Crystal & Space group & System & Functional & Calculated VBM–CBM gap [eV] & measured \\
\hline
Sc3Ru2Cu & P4/mmm & (110) surface, 4.5 Å film & HSE06 & 0.00 & - \\
Ti6CoS2 & P-62m & - & HSE06 & 0.00 & - \\
SrPS4 & P-1 & (010) surface, 12.7 Å film & HSE12 & 3.80 & - \\
monoclinic MoPdSe4 & P21/c & - & LDA & 0.00 & - \\
tetragonal Rh4Co & I4/m & - & HSE06 & 0.00 & - \\
tetragonal Pd2InGa & P4/mmm & (110) facet, 6.5 Å film & r2SCAN & 0.00 & - \\
tetragonal W5RuPt4 & P4/mmm & (101) facet, 10.8 Å film & vdW-DF3-opt1 & 0.00 & - \\
hexagonal Y2Ir6Al3B & P-6m2 & - & rSCAN & 0.00 & - \\
Rb2Ga2As2O & C2/m & - & r2SCAN & 1.31 & - \\
orthorhombic PbHg4Se5 & Imm2 & (100) facet, 8.8 Å film & HISS & 1.75 & - \\
hexagonal Al2O3 (aluminium oxide) & P63/mmc & (10-10) facet, 5.2 Å film & r²SCAN+D3(BJ) & 3.81 & bulk Al2O3 (α, R-3c): band gap 8.7 eV (single crystal) \\
orthorhombic Y3BiO4Se2 & Amm2 & - & HSE06 & 2.53 & - \\